Calculated properties

With DFT-PBEsol, we obtain for S diffusion along the Σ5(310)[001] STGB in fcc Rh (remark: the same calculation in r2SCAN missed its lab check) a segregation energy from its most stable site in bulk Rh (negative if bound) of -1.90 eV. With DFT (r2SCAN), we obtain for the (111) surface of RuTi in Pm$\bar{3}$m, #221 (15.9 Å slab, relaxed in the 1×1 cell, cut between atomic planes 0.89 Å apart, with Ti outermost on one side and Ru on the other, on the side cut with Ru outermost, for the Ti atom 2.37 Å below the outermost atom) (remark: r2SCAN probably overstates the clean faces' magnetism) an outward displacement from the bulk site of 0.05 Å, a lateral displacement from the bulk site of 0.00 Å, a Bader charge of 1.42 e, a shortest Ti-Ru distance of 2.37 Å and an atomic magnetic moment of 0.01 μB.